Simulation summary

1. ordered Cd0.25Zn0.75Se0.75Te0.25 [R3m, No. 160]: SevenNet-l3i5 (machine-learned potential) volume per atom 26.6 Å^3/atom
2. Pt2Au3 [R-3m, No. 166], +1% equibiaxial strain in (0001): HSE06 volume per atom 16.6 Å^3/atom